compound; symmetry; theory; spin contribution to the V magnetic moment [μ_B]
full-Heusler Ru2VSi; -; HSEsol; 1.03
D022 VAl3; I4/mmm; AM05; 0.00
V2CAs; No. 194; revPBE; 0.00
orthorhombic VIr; -; vdW-DF2; 0.00